Computed values

Formula; Space group; System; Theory; Remark; Result
amorphous In-Ga-Zn oxide (In:Ga:Zn = 5:1:3); -; "In atom (bonded to 5 O; 2.81 Å from the defect) at interstitial H (charge -1; as a hydroxyl; nearest metals Ga at 2.4 Å, Ga at 2.6 Å, Zn at 2.6 Å, In at 2.7 Å and In at 2.8 Å)"; r²SCAN; "such values missed their lab check, which had only other elements; a learned potential made the glass; it may ionize in a larger cell; metals trap two of the electrons, and in HSE06 such forms are almost never as stable as charge +1; includes a lasting rearrangement of the glass"; "QCC C_Q for In-115 -133 MHz; ηQ 0.75"
Cl on C's site in a stack of monoclinic HfO2(001) between Ti3AlC(001) electrodes; -; 0.8 Å inside the electrode from interface 1, at a site bonded to 6 Ti, 7.5×10¹³ per cm²; r²SCAN; "one site in one model; the defect moves or rebonds away from this site; unstable Bader basins"; Bader effective charge of the Cl atom (negative = electrons gained) -1.20 e
amorphous Si3N4 with 4.3×10¹⁴ cm⁻² NH2 and 4.3×10¹⁴ cm⁻² NH; -; "(cyclopentadienyl)tris(dimethylamido)hafnium adsorbed on a full inhibitor layer of 1,2,4-triazole (bound by triazole + NH2* → C2H2N3* + NH3; 3.4 per nm²), less one molecule per cell,, in-plane cell area 1.16 nm²"; ωB97M-V//r²SCAN+rVV10; "not checked against measurements; one patch of a glass that a learned potential made; the slab has a lower form"; molecular adsorption energy (negative if bound) -1.31 eV
second intermediate in the aqueous cleavage of the Ge-Si bond of GeHF2-SiH3 (a cluster model of SiGe) by F⁻; -; "3 further explicit waters, etchant at 1 mol/L, associative path; at this point: adduct"; B3LYP-D4/C-PCM; -; "r(Ge–Si_leaving) 2.417 angstrom; length of the new Ge-O bond 2.322 angstrom; ∠(new ligand–central atom–leaving group) 86 degrees"
Ru(Me-amd)(CO)2 adsorbed on Ru/Si-terminated CsCl-type RuSi(110); -; Me-amd: N,N'-dimethylacetamidinate; RPBE//rev-vdW-DF2; the same calculation in rev-vdW-DF2 missed its lab check; formation energy relative to Ru(s), CH4(g), NH3(g), H2O(g) and H2(g) 8.98 eV
H atom transfer from adsorbed AlH3F to the Al-terminated Al3Ti(110) surface, leaving AlH2F*; -; -; RPBE//rev-vdW-DF2; -; activation energy from the adsorbed reactant 0.01 eV
gas-phase reaction MoOCl4 + SiH(OSiH3)3 → MoO(Si(OSiH3)3)Cl3 + HCl; -; "second reactant: a molecular model of a hydride; surface modeled: silica"; ωB97X-D3(BJ); -; "length of the new hydrogen–chlorine bond in the second reaction product 1.28 angstrom; Mayer bond order (MBO) of the newly formed H–Cl bond in the second product 0.99"
amorphous oxide of In and Zn in the atomic ratio 5:1; -; "O atom (bonded to 3 In and 1 Zn; 3.76 Å from the defect) at an O vacancy (charge +2; the missing O was bonded to 2 In and 1 Zn; nearest metals In at 1.9 Å, Zn at 2.0 Å, In at 2.2 Å, In at 3.0 Å and In at 3.2 Å)"; r²SCAN; "not checked against measurements; a learned potential made the glass; the structure isn't a minimum in HSE06; without the cell's charged background, about 0.2 eV higher per unit of positive charge; with the core hole its sign may differ"; "initial-state chemical shift of the O 1s binding energy from its mean in the defect-free film 0.15 eV; initial-state oxygen 1s core-electron binding energy minus that of the same atom without the defect 0.10 eV"
N-for-O substitution in amorphous In-Ga oxide with 1 In to every 2 Ga; -; O site with d(O–Ga) = 1.78 Å and d(O–In) = 2.05, 2.12 Å in the defect-free cell; r²SCAN; "a learned potential made the glass; not checked against measurements, and a related check on crystals missed; the RPA puts such levels lower in energy; one site in one model; includes a lasting rearrangement of the glass"; charge-state transition level (-1/+1) under the CBM 0.96 eV
clean ruthenium (0001) surface; -; inhibitor layer of hexamethyldisilazane (bound by SiMe3(NHSiMe3) → Si2C6H18N* + ½ H2), in-plane cell area 1.57 nm²; optB88-vdW//r²SCAN+rVV10; r2SCAN+rVV10 missed its lab check on layers' densities and losses; "incremental reaction energy per molecule from 0 to 0.6 molecules per nm² -1.10 eV; incremental reaction energy per molecule from 0.6 to 1.3 molecules per nm² -1.10 eV; incremental reaction energy per molecule from 1.3 to 1.9 molecules per nm² -1.04 eV"
HfO2 (monoclinic, (001) orientation) on SiO2 (amorphous); -; "Si atom (bonded to 3 O at 1.58 to 1.65 Å and 1 Si at 2.30 Å; 1.6 Å from the defect's centre; 2.1 Å into the amorphous SiO2 from the interface) at an O vacancy (charge 0; 3.5 Å into the amorphous SiO2 from the interface) in a stack"; r²SCAN ΔSCF on HSE06 geometries; "atoms' shifts narrowly missed their lab check; one small model of the interface; the frozen core made Si's shifts 12% too large in test molecules"; Si 2p core-level shift relative to the same atom in the defect-free structure -0.62 eV
amorphous Al2O3 surface with an OH density of 7.2 nm⁻²; -; reaction O-H* + Hf(MeCp)2Me(OMe) → O-Hf(MeCp)2(OMe)* + CH4 (Hf(MeCp)2Me(OMe) = methoxo(methyl)bis(methylcyclopentadienyl)hafnium), cell footprint 2.22 nm², gas pressure set to 10 Pa; transition-state theory on HSE06-D3(BJ)//r²SCAN+rVV10; "r2SCAN+rVV10 missed its lab check on sticking probabilities; one patch of a glass that a learned potential made; the slab has a lower form"; "log kb (base 10, backward reaction, s⁻¹) at 250 °C -9.7; log10 of the reaction probability at 250 °C -2.1"
OH-terminated amorphous SiO2 (4.1 OH nm⁻²); -; etch step (*O)3SiCl + HCl(g) + H2O(g) → (*O)2SiCl2 + *OH + H2O(g) (HCl breaking the Si-O back bond, with H2O as the proton's relay), Si site with initial Si-O bond lengths of 1.60, 1.62 and 1.64 Å and Si-Cl of 2.04 Å, cleavage of the 1.64 Å bond, 1.45 nm² surface cell; r²SCAN+rVV10; "one patch of a glass that a learned potential made; one site of one small amorphous model; the reference surface relaxed to a lower form; the surface is metastable, as it has a lower form"; "calculated gap between the highest occupied and lowest unoccupied levels of the thin slab before reaction, including surface states 6.20 eV; calculated thin-slab band gap including surface states at the transition state 5.34 eV; calculated band gap Eg of the thin slab after reaction (surface states included, any gas-phase product removed) 6.20 eV"
OH-terminated amorphous InGaZnO4 (6.9 OH nm⁻²); -; "B atom (in B2H5; bonded to 3 H and B, and to O of the surface) of reacted B2H6 (split into B2H5 (on O) and H (on Ga)), θ = 0.86 nm⁻²"; r²SCAN on r²SCAN+rVV10 geometries; "one small patch, and a learned potential made the glass; the surface is metastable, as it has a lower form; other products may be lower"; "atoms-in-molecules (AIM) charge on B in the ground state 2.04 e; atoms-in-molecules (AIM) charge on B with the core vacancy present and its charge counted 0.75 e; increase in the adsorbate's Bader electron population with the core hole (an overestimate of the charge transfer) 0.52"
CoSi2; Fm-3m; Al migration by the interstitial mechanism; r²SCAN; not checked against measurements; "Em (3D) 2.99 eV; dissolution energy of Al at the rate-limiting saddle point (reference: bulk aluminum) 3.94 eV"
gas-phase silylation reaction Ga(C2H5)3 + SiH4 → Ga(C2H5)2(SiH3) + C2H6; -; -; PBE0-D3(BJ)//ωB97X-D3(BJ); not checked against measurements; ΔrH(298 K) -41.5 kJ mol⁻¹